Computed values

[r2SCAN+rVV10] Br6 Ca1 K4 (R-3c, #167): V/N = 33.3 Å^3/atom
[r2SCAN+rVV10] Cs1 Rb1 Se3 V1 (C2/m, #12): average atomic basin volume of cesium from Bader analysis = 39.6 Å3, average atomic basin volume of rubidium from Bader analysis = 29.2 Å3, average atomic basin volume of vanadium from Bader analysis = 11.6 Å3, average atomic basin volume of selenium from Bader analysis = 42.3 Å3
[r2SCAN+rVV10] Cs3Pr2NdSe6 (C2/m): me* along b = 0.45 m0, electron mass parallel to the a-axis = 0.45 m0, me* (⊥ ab) = 0.62 m0
[r2SCAN] Ag6 Ca1 Ga4 (P-6m2, #187): real part ε1 of the complex permittivity for 633 nm light = -16, ε2 at 633 nm = 14
[r2SCAN] Ta7Cu10Ga34 (Cmmm): V/N = 15.9 Å^3/atom
[r2SCAN] NaLi2AuO2 (Pnnm): valence-band separation Ev1 − Ev2 = 0.03 eV
[r2SCAN] Ga4 Pt1 Rh5 (P4/mmm, #123): V/N = 13.8 Å^3/atom
[r2SCAN] Ca1 Ni3 Sc2 (P4/mmm, #123): energy width ΔE of the hyperbolic window = 0.00 eV, avg. Im ε_inter for λ from 800 to 2500 nm = 24